Calculated properties

[r2SCAN meta-GGA] orthorhombic Zn₇Ni₅La (No. 44): density = 8.19 g/cm³, energy above competing phases = 43 meV/atom, cohesive energy = 3.15 eV/atom, states at Fermi level = 0.40 per eV per atom
[r2SCAN+U+rVV10] monoclinic V₈FeCu₇O₃₂ (No. 8): density = 4.67 g/cm³, energy above competing phases = 121 meV/atom